compound & system & method & remark & result \\
\hline
(101) surface of α-cristobalite SiO2 with 4.9 Q³ silanols/nm² & band of the rock of CH3 bonded to Si (mixed with the antisymmetric Si-C stretch of CH3 bonded to Si; the 2nd highest in wavenumber of 3 such; 2 modes per cell) at the reacting site before the step O-SiMe3* + AlCl3 → O-AlCl2* + SiMe3Cl (earlier: SiMe3(NMe2) binds at O-H and loses NMe2 as HNMe2), computational cell 1.6 nm² in area & PBEsol & not checked against measurements; rough, from few k-points & IR intensity per cell summed over both in-plane directions 71 km/mol \\
otherwise hydrogen-covered silicon (110) face & band of the Ge-Cl stretch of Cl bonded to Ge (one mode per cell) at the reacting site before the step Cl* + H* → HCl(g) (at two top atoms that face each other across a trough (Ge-Cl and Ge-H)), computational cell 1.3 nm² in area & rev-vdW-DF2 & not checked against measurements & infrared intensity per cell for polarization perpendicular to the surface 9.6 km/mol \\
clean (0001) surface of the β polymorph of Si3N4 & band of the antisymmetric deformation of CH3 bonded to N (4 modes per cell) at the reacting site after the step SiMe3(NMe2) → SiMe3* + NMe2*, computational cell 1.5 nm² in area & PBEsol & not checked against measurements; the product may have lower forms & infrared intensity per cell for polarization perpendicular to the surface 22 km/mol \\